Calculated properties

Compound, Space group, System, Functional, Remark, Result
Y5AuIn4 intermetallic, P4/mmm, -, OFR2, -, electronic density of states near the Fermi level (within about 0.2 eV) 0.653 states/eV per atom
Ta6FeBi2 intermetallic, P-62m, constrained to the Ta6FeSb2 lattice, AM05, -, electronic density of states near the Fermi level (within about 0.2 eV) 0.611 states/eV per atom
lead hafnium niobium oxide Pb2HfNbO6, Fm-3m, -, PBEsol, -, electronic density of states near the Fermi level (within about 0.2 eV) 0.418 states/eV per atom
Gd3S2F4, I4/mmm, "+3% strain along [001], no Poisson relaxation", HSE06, -, electronic density of states near the Fermi level (within about 0.2 eV) 0.155 states/eV per atom; spin polarization around the Fermi energy 52.65 %; maximum atom-resolved spin moment 7.037 Bohr magnetons; energy relative to the unstrained structure 6.029 meV atom⁻¹; longitudinal stress in uniaxial tension (+) or compression (−) 3.607 GPa
ScInSi2, P-3m1, on the lattice of ScAlSi2, HSE06, -, electronic density of states near the Fermi level (within about 0.2 eV) 0.179 states/eV per atom
HfSnS4, P2/m, on the lattice of SnPtS4, SOGGA, -, electronic density of states near the Fermi level (within about 0.2 eV) 0.079 states/eV per atom
MnB4, Immm, -, TM, -, electronic density of states near the Fermi level (within about 0.2 eV) 0.121 states/eV per atom; spin polarization around the Fermi energy -20.26 %; maximum atom-resolved spin moment 0.614 Bohr magnetons
Lu2BiO2, I4/mmm, at 4 GPa, WC, -, electronic density of states near the Fermi level (within about 0.2 eV) 0.109 states/eV per atom
hafnium niobium molybdenum germanide HfNb3Mo2Ge4, Amm2, -, r2SCAN+rVV10, -, electronic density of states near the Fermi level (within about 0.2 eV) 0.520 states/eV per atom
Mn4Fe2GeSi, P-4m2, -, PBEsol+SOC, doubtful, electronic density of states near the Fermi level (within about 0.2 eV) 0.399 states/eV per atom; maximum atom-resolved spin moment 2.372 Bohr magnetons; largest orbital moment magnitude on any atom 0.009 Bohr magnetons
TaNbSe5, Pm, -, r²SCAN, -, electronic density of states near the Fermi level (within about 0.2 eV) 0.581 states/eV per atom
TaZrSe2, P63/mmc, -, r²SCAN, -, electronic density of states near the Fermi level (within about 0.2 eV) 1.047 states/eV per atom; G_VRH 34.22 GPa; Young's modulus (Voigt–Reuss–Hill average) 91.98 GPa; C11 167.8 GPa; C12 42.19 GPa; C13 46.79 GPa